Computed values

Ag4Tl4S6TeSe (No. 1), +2.4% strain applied along the [001] axis / HSE06 hybrid DFT / calculated minimum vertical band gap: 0.262 eV
C12H10S2 (P21/c) / HSE06+D3 / calculated minimum vertical band gap: 3.007 eV
W2Mo2S5Te3 (P3m1), -2.4% uniaxial strain along [11-20], other dimensions held / HSE06+D3(BJ) / calculated minimum vertical band gap: 1.139 eV
Ti3PtS8 (R-3m), +3% biaxial strain in the (0001) plane / evGW@r2SCAN / calculated minimum vertical band gap: 1.570 eV
C2H6N10O2 (No. 2), at 3 gigapascals / DFT-LDA / calculated minimum vertical band gap: 3.173 eV
C8H26Al2N4 (No. 2), at 4.5 gigapascals / GW (G0W0@PBE) / calculated minimum vertical band gap: 6.083 eV
Hf2PtSe3Te3 (No. 8) / HSE12 / calculated minimum vertical band gap: 1.049 eV
CO2 (P42/mnm), at 2 GPa / HISS / calculated minimum vertical band gap: 10.10 eV / hole effective mass (harmonic mean over directions): 2.388 m_e
C5H13N3O3 (No. 2), +2% biaxial strain in (001), no Poisson relaxation / TASK / calculated minimum vertical band gap: 4.619 eV
Bi2GeO5 (No. 36), (001)-plane biaxial strain: -1.5% / HSE06 hybrid DFT / calculated minimum vertical band gap: 3.810 eV [experiment: Bi2GeO5 (orthorhombic, Cmc21): optical gap 3.35 eV (powder, nanostructure, from absorption edge near 370 nm, nanosheet microflowers, UV-vis diffuse reflectance)]
SnGe12Si (No. 160) / HSE06 hybrid DFT / calculated minimum vertical band gap: 0.207 eV
W3MoO12 (No. 107), (110)-plane biaxial strain: -2% / HSE06 hybrid DFT / calculated minimum vertical band gap: 1.470 eV / strain-induced change in total energy: 8.695 meV/atom / average of the two in-plane principal stresses (tension taken as positive): -4.926 GPa
Pb5ZnS3Te3 (No. 156) / HSE06 hybrid DFT / calculated minimum vertical band gap: 1.357 eV / median of the energy distribution of optical transitions: 3.111 eV
CaLi4Sb2 (R-3m) / HSE06 hybrid DFT / calculated minimum vertical band gap: 2.185 eV / hole effective mass (harmonic mean over directions): 0.278 m_e
FeSn2C6P6 (No. 162) / r2SCAN0 / calculated minimum vertical band gap: 2.144 eV
ZnCd4S4Se (P1), -1% uniaxial strain along [010] / r2SCAN meta-GGA / calculated minimum vertical band gap: 1.538 eV
GeHf4S7Se3 (No. 156) / r2SCAN meta-GGA / calculated minimum vertical band gap: 1.059 eV
C8H6Se2 (No. 14), at 3 gigapascals / B1WC / calculated minimum vertical band gap: 3.367 eV
chalcopyrite AGSe / HSE06 hybrid DFT / calculated minimum vertical band gap: 1.419 eV [experiment: band gap 1.8 eV]
sulphur dioxide (SO2) (No. 41), at 1 gigapascals / evGW0@r2SCAN / calculated minimum vertical band gap: 7.707 eV
In5Ga3Se7S (P3m1), at 1 GPa / r2SCAN+D3(BJ) / calculated minimum vertical band gap: 0.892 eV
LiNbO3-type magnesium titanate (No. 161), +0.75% strain applied along the [1-100] axis / HSE06 hybrid DFT / calculated minimum vertical band gap: 5.367 eV / hole effective mass (harmonic mean over directions): 1.947 m_e / strain-induced change in total energy: 0.460 meV/atom / stress along the uniaxial loading direction (positive for tension): 1.931 GPa [experiment: unstrained MgTiO3 (geikielite, R-3): band gap 3.7 eV]
GaAl3P2Sb2 (No. 38), -3% strain applied along the [001] axis / HSE06 hybrid DFT / calculated minimum vertical band gap: 1.132 eV / hole effective mass (harmonic mean over directions): 0.229 m_e / strain-induced change in total energy: 5.182 meV/atom / stress along the uniaxial loading direction (positive for tension): -2.178 GPa
wurtzite-derived Mg2PN3, (100)-plane biaxial strain: -1.2% / HSE06 hybrid DFT / calculated minimum vertical band gap: 5.855 eV / hole effective mass (harmonic mean over directions): 1.083 m_e / strain-induced change in total energy: 3.066 meV/atom / average of the two in-plane principal stresses (tension taken as positive): -3.675 GPa